DFT results

With RPBE, we obtain for interstitial nitrogen in HfAl3 (I4/mmm) (TiAl3 prototype, Pearson symbol tI8) (remark: not checked against measurements) a formation energy relative to that of N's most stable site (extreme Al-rich limit, where a native defect costs no energy) of 0.00 eV, a formation energy relative to that of N's most stable site (extreme Hf-rich limit, where a native defect costs no energy) of 0.00 eV and a formation energy relative to that of N's most stable site (chemical potentials midway between their two extremes) of 0.00 eV.

With LAK with a full core hole on r2SCAN geometries, we obtain for an O atom (neighbours Ga at 1.84 Å (which has 4 O), Ga at 1.85 Å (4 O), In at 2.10 Å (6 O)) in amorphous indium gallium oxide with an atomic In:Ga ratio of 1:1 (quenched structure 4, no defects, broadening of 1 eV, energy axis shifted so the ZnO peak matches experiment) (remark: such values missed their lab check; a learned potential made the glass) an onset of the O K-edge absorption (where the cross-section reaches 0.25 Mb) of 532.44 eV, a centroid of the O K-edge absorption (over 528 to 548 eV) of 538.91 eV, a peak energy of the O K-edge absorption (1st of 3 peaks) of 536.6 eV, a peak energy of the O K-edge absorption (2nd of 3 peaks) of 538.5 eV and a peak energy of the O K-edge absorption (3rd of 3 peaks) of 546.7 eV.

Calculations on perovskite-type SrTiO3 in which calcium replaces 4 of the strontium atoms in 8 formula units (one quasi-random cell, stress-free, space group Pmm2) with HSE06 on r2SCAN+rVV10 geometries (remark: not checked against measurements) yield a theoretical band gap of 3.61 eV.

Calculations on a C atom (in C10H24MoN3; bonded to N and 3 C; one of 2 alike) of the adsorbed product of the step N-H* + Mo(NtBu)2(NMe2)2 → N-Mo(NtBu)2(NMe2)* + HNMe2 on (0001) face of beta-Si3N4 bearing 6.0 NH2 and 6.0 NH species per square nanometre (0.67 nm⁻² coverage) with PBEsol ΔSCF on r2SCAN+rVV10 geometries (remark: its lab check passed, but had no case like this; the product may have lower forms) yield a core-level C 1s binding energy (from the vacuum level of the adsorbate-free surface, calibrated to one measured line) of 290.30 eV.

With ωB97M-V/C-PCM//B3LYP-D4, we obtain for the aqueous reaction H3PO4 + GeH2(OH)(GeH3) → H2O + P(O)(OH)2(OGeH2GeH3) (undissociated molecules at 1 mol/L in pure water, no explicit solvent) (remark: checked against only a few measurements) a Gibbs energy of reaction at 25 °C of -4.5 kJ/mol.

With ωB97M-V//ωB97X-D3(BJ), we obtain for the ionizing electron–In(OAc)2 collision in the gas phase that yields the In(OAc) cation, a neutral OAc fragment and 2 free electrons (remark: not checked against measurements) a thermochemical threshold energy at 0 K of 10.98 eV.

Calculations on a surface Ti atom (bonded to 5 N, and to O of the adsorbate; level with the adsorbate-free surface's top heavy atom; one of 3 alike) beside reacted MeSO3H (split into CH3O2S (on Ti) and OH (on Ti)) on bare TiN(100) surface (0.86 nm⁻² coverage) with r2SCAN+rVV10 (remark: other products may be lower) yield a shortest bond length Ti-N of 2.11 Å, a longest bond length Ti-N of 2.14 Å and a bond length Ti-O (to the adsorbate) of 2.08 Å.

With r2SCAN+rVV10, we obtain for a free-standing (011) slab of polar orthorhombic (Pca21) HfO2 with 8 cation layers (polar along c, each face carrying 4 H2O per 37 Å² cell, with 1 H⁺ fewer on the positive face and 1 more on the negative face) (remark: the same calculation in HSE06 missed its lab check; some molecules are loosely bound and turn easily; sensitive to the arrangement of H; the k-mesh can miss a band edge) an ionisation energy (from the bulk band edge, polarization's positive face) of 7.12 eV and an ionisation energy (from the bulk band edge, polarization's negative face) of 5.54 eV.

With CCSD(T)//ωB97X-D3(BJ), we obtain for the gas-phase dissociative ionization e⁻ + AuCl(N2) → AuCl⁺ + N2 + 2 e⁻ (remark: not checked against measurements) a thermochemical threshold energy at 0 K of 11.57 eV.

With scalar-relativistic r2SCAN, we obtain for an isolated neutral Pd–La atom pair (lowest electronic state obtained, classical binary collision, repulsive part of the potential only, energy in the centre-of-mass frame) (remark: not checked against measurements) a momentum-transfer cross section (at 100 eV) of 5.05 Å², a momentum-transfer cross section (at 300 eV) of 3.43 Å², a momentum-transfer cross section (at 1000 eV) of 2.01 Å² and a momentum-transfer cross section (at 3000 eV) of 1.09 Å².

With PBEsol ΔSCF on r2SCAN+rVV10 geometries, we obtain for an F atom (bonded to Hf) of intact adsorbed HfF4 on hydroxylated alpha-phase Al2O3 (0001) with 15.3 × 10¹⁴ bridging OH groups per cm² (0.73 nm⁻² coverage) (remark: not checked against measurements) a core-level F 1s binding-energy shift (relative to F bonded to Hf in gaseous HfF4) of -5.04 eV.

With B2GP-PLYP-D3(BJ)//ωB97X-D3(BJ), we obtain for the gas-phase electron-impact dissociative ionization BCl2(NCO) + e⁻ → NCO⁺ + BCl2 + 2e⁻ (remark: not checked against measurements) a thermochemical threshold energy at 0 K of 17.47 eV.

Calculations on an arsenic-for-gallium substitution in GaN (lowest-energy configuration for each charge state) with r²SCAN (remark: not checked against measurements) yield a transition level above valence band (+2/0) of 2.09 eV, a pressure coefficient of the transition level's height above the valence band (+2/0) of 16 meV/GPa and a pressure coefficient of the transition level's depth below the conduction band (+2/0) of 20 meV/GPa.

With RPBE//rev-vdW-DF2, we obtain for the dissociation of adsorbed Al(CH3)Cl2 into adsorbed Al(CH3)Cl and Cl on Rh(111) (remark: this method puts whole depositions too far uphill) a reaction energy (each species adsorbed separately) of -0.10 eV.

With CCSD(T)//ωB97M-V, we obtain for the gas-phase reaction HfCpEt3 → HfCpHEt2 + C2H4 (remark: not checked against measurements; the saddle lies below the separated products) an activation enthalpy at 298 K (one step) of 108.2 kJ/mol.

With r²SCAN, we obtain for a-InGaZnO (In:Ga:Zn = 1:4:1) with one O atom replaced by N (site: O, original bonds: O–Ga 1.85 Å, O–Ga 1.91 Å, O–Ga 2.01 Å) (remark: a learned potential made the glass; not checked against measurements, and a related check on crystals missed; a single hole may be bound too weakly; one site in one model) an effective correlation energy U of -0.18 eV.

Calculations on interstitial Al in zinc-blende GaAs (F-43m) (charge +1, no free-carrier scattering, 1e20 defects/cm³) with HSE06 (partly with r2SCAN force constants) + T-matrix and Boltzmann transport (remark: the same calculation in r2SCAN missed its lab check on dopants that give free carriers; the defect's scattering is probably a little low) yield a mean phonon-defect scattering rate from the force-constant change alone (0.5 THz) of 0.034 ns⁻¹, a mean phonon-defect scattering rate from the force-constant change alone (1 THz) of 0.78 ns⁻¹, a mean phonon-defect scattering rate from the force-constant change alone (1.5 THz) of 16 ns⁻¹, a mean phonon-defect scattering rate from the force-constant change alone (2 THz) of 82 ns⁻¹, a mean phonon-defect scattering rate from the force-constant change alone (3 THz) of 78 ns⁻¹ and a mean phonon-defect scattering rate from the force-constant change alone (4 THz) of 110 ns⁻¹.

With rev-vdW-DF2, we obtain for Al(C2H5)2(2,4-pentanedionate) on CoAl(110) with Al/Co termination (acac: acetylacetonate) (remark: the program warned about an electronic state) a shortest bond from adsorbate H to surface Co of 1.77 Å, a shortest bond from adsorbate C to surface Co of 2.01 Å, a shortest bond from adsorbate C to surface Al of 2.49 Å, a shortest bond from adsorbate O to surface Al of 1.90 Å, a Al-C bond length within the adsorbate of 1.97 Å and a longest C-C bond length within the adsorbate of 1.54 Å.

Calculations on Re2BiO6 (C2/c) (structure optimized with r2SCAN, axes chosen so that a > c > b) with LAK + Boltzmann transport with a constant mean free path (remark: not checked against measurements) yield a transverse orbital magnetoresistance Δρ/ρ (averaged over three axes, with field times mean free path at 100 T nm) of 1.5 %, a transverse orbital magnetoresistance Δρ/ρ (averaged over three axes, with field times mean free path at 1000 T nm) of 47 %, a longitudinal orbital magnetoresistance Δρ/ρ (averaged over three axes, with field times mean free path at 100 T nm) of 0.68 % and a longitudinal orbital magnetoresistance Δρ/ρ (averaged over three axes, with field times mean free path at 1000 T nm) of 16 %.

With r2SCAN+rVV10, we obtain for wurtzite AlN with Ca on 25% of the cation sites and Hf on 25% of the cation sites (stress-free, one quasi-random Al24Ca12Hf12N48 cell, lowest unconstrained path found for polarization reversal in 48 formula units) a volume per cation site (at the transition state) of 25.97 Å³, a c/a ratio (at the transition state) of 1.469 and a theoretical band gap (at the transition state) of 1.82 eV.

With scalar-relativistic PBE0, we obtain for an isolated neutral Ca–Os atom pair (pair energy minus the sum of the isolated-atom energies, lowest state found) (remark: not checked against measurements) an interaction energy (0.7 Å apart) of 643.3 eV, an interaction energy (0.8 Å apart) of 376.5 eV and an interaction energy (0.9 Å apart) of 223.8 eV.

Calculations on the gas-phase reaction BiEt2 → BiEt + Et with CCSD(T)//PBE0-D3(BJ) (remark: not checked against measurements) yield a bond dissociation enthalpy at 298 K of 156.3 kJ/mol.

Calculations on gaseous HfCp2F2 (name: bis(cyclopentadienyl)difluorohafnium) with ωB97M-V//ωB97X-D3(BJ) (remark: not checked against measurements; more diffuse functions might bind the anion more; the ion is at best metastable) yield an anion vertical detachment energy of 0.14 eV.

With r²SCAN, we obtain for thallium interstitial in amorphous Si3N4 (in the +3 charge state, mean over the most stable site of each cell) (remark: this method missed its lab check; a learned potential made the glass; charge or spin leaves the guest in some cells; the guest binds to a flaw of the glass in some cells) a distance from Tl to its nearest atom of 2.25 Å.

With r2SCAN + defect scattering theory, we obtain for a silicon-for-aluminum substitution in ScAl3 (Pm-3m) (remark: not checked against measurements) a residual resistivity in the dilute limit of 1.45 μΩ cm per at.%.

Calculations on the WSSe/WSe2 heterobilayer with AbA BcB stacking (top layer S-W-Se from the bottom up) (stacking notation starts at the bottom, capitals mark anions, common in-plane lattice imposed on the layers) with DFT-LDA (remark: not checked against measurements) yield a theoretical band gap of 1.04 eV.

Calculations on a sulfur-for-oxygen substitution in cubic Y2O3 (under the most favourable growth conditions for the dopant, Δμ_S = -4.68 eV and Δμ_O = -6.46 eV relative to the elemental phases) with r2SCAN with HSE06 band edges (remark: not checked against measurements) yield a formation energy with Fermi level at valence band top (charge +2) of -1.20 eV, a formation energy with Fermi level at valence band top (charge 0) of 2.14 eV and a formation energy with Fermi level in mid gap of 2.14 eV.

Calculations on adsorbed BCl3 on a hydroxylated rutile SnO2(110) slab with 4.7 terminal OH and 4.7 bridging OH per square nanometre (molecular adsorbate, areal density 0.78 nm⁻²) with ωB97M-V//r2SCAN+rVV10 (remark: not checked against measurements; depends on the slab's thickness) yield an adsorption energy (negative if bound) of -1.37 eV.

Calculations on interstitial hydrogen complexed with interstitial hydrogen in sinoite (Si2N2O) (charge +1, spin 1/2, about C1 symmetry, nucleus: N with 3 Si at 1.72 to 1.73 Å, 2.46 Å from the atom with the most spin) with PBEsol on HSE06 geometries (remark: this charge is never the stable one) yield an isotropic ¹⁴N hyperfine coupling a of 7.07 MHz, an axial ¹⁴N hyperfine coupling b (A∥ = a + 2b) of 3.25 MHz, a quadrupole coupling eQVzz/h of ¹⁴N of -1.79 MHz and a net spin on the atom (in its Voronoi cell) of 0.058 electrons.

With scalar-relativistic r2SCAN, we obtain for an isolated neutral Ar–Ag atom pair (for the lowest-energy unrestricted determinant found) an expectation value of S² (2 Å apart) of 0.75, an expectation value of S² (2.2 Å apart) of 0.75, an expectation value of S² (2.4 Å apart) of 0.75, an expectation value of S² (2.6 Å apart) of 0.75, an expectation value of S² (2.8 Å apart) of 0.75 and an expectation value of S² (3 Å apart) of 0.75.

Calculations on a hafnium-for-germanium substitution in α-quartz GeO2 (P3_121) (lowest-energy configuration for each charge state) with HSE (remark: not checked against measurements) yield a change in formation energy at a hydrostatic volume change of -1.5% (charge 0) of 70 meV, a change in formation energy at a hydrostatic volume change of +1.5% (charge 0) of -72 meV, a change in formation energy at -2% biaxial strain in the (001) plane (charge 0) of 135 meV, a change in formation energy at +2% biaxial strain in the (001) plane (charge 0) of -146 meV, a change in formation energy at -1% strain under uniaxial stress along [100] in the most favourable orientation (charge 0) of -7 meV and a change in formation energy at +1% strain under uniaxial stress along [100] in the most favourable orientation (charge 0) of -45 meV.

Calculations on an ordered alloy with B substituting for 1 of 32 Si atoms in Si (Fd-3m) (electrically neutral I-43m cell of Si31B, shear loading along [11-2] on (111), fully relaxed apart from the imposed shear) with RPBE yield a true shear stress (at 21% shear strain) of 7.42 GPa, a true shear stress (at 24.5% shear strain) of 7.61 GPa, a true shear stress (at 28% shear strain) of 7.87 GPa, a true shear stress (at 29.9% shear strain) of 7.95 GPa, a true shear stress (at 31.5% shear strain) of 7.90 GPa and a true shear stress (at 33.2% shear strain) of 7.72 GPa.